DFT results

According to PBEsol ΔSCF on r2SCAN+rVV10 geometries, a surface Hf atom (bonded to 6 O, and to N of the adsorbate; 1.9 Å below the adsorbate-free surface's top heavy atom) beside reacted Hf(NEtMe)4 (turned into C12H33HfN4 (with H from the slab, on Hf and O)) on HfO2(-111) (monoclinic, hydroxylated, 2.3 terminal OH + 2.3 bridging OH + 2.3 H2O per nm²) (coverage 0.76 per nm²) (remark: its lab check passed, but had no case like this; other products may be lower; less sure for a transition metal in a compound) has an EB(Hf 4f7/2) − EB(substrate Hf 4f7/2) of 0.05 eV.